Q: What does DFT-LDA give for a sheet of NbSeI2?
A: The reciprocal of the direction-averaged inverse hole effective mass is 1.258 m_e.

Q: What does PET-OMAD-S (machine-learned potential) give for Hg2Cd [#139] (with the lattice vectors of Hf2Cd)?
A: The minimum optical phonon frequency ω_min at the Γ point (imaginary modes negative) is 28.47 cm⁻¹.